Simulation summary

Task: estimate the GGA-PBEsol result for HfTiGe2Si2 (F222).
Answer: volume 15.6 Å³ per atom